DFT (r2SCAN) run on ordered Hf0.5Zr0.5O2 in P2_1, No. 4, Sb incorporated on the Zr sublattice, ordered phase of the alloy finished: closest antimony–oxygen distance, charge state +1 = 1.97 Å, displacement of Sb from the lattice site in charge state +1 = 0.10 Å, closest antimony–oxygen distance, charge state -1 = 2.09 Å, displacement of Sb from the lattice site in charge state -1 = 0.15 Å